Calculated properties

Within HISS, an O vacancy with added 2 H near the interface of amorphous Al2O3 on amorphous SiO2 (5.2 Å into the amorphous Al2O3 from interface 1) (remark: one site in one model; shallow levels aren't counted; the passivant doesn't stay bonded at the defect; includes a wider rearrangement of the stack) is found to have a q(E<sub>F</sub> = E<sub>VBM</sub>), a-Al<sub>2</sub>O<sub>3</sub> of 4 e and a stable charge state with the Fermi level at the conduction band minimum of a-Al<sub>2</sub>O<sub>3</sub> of 0.00 e.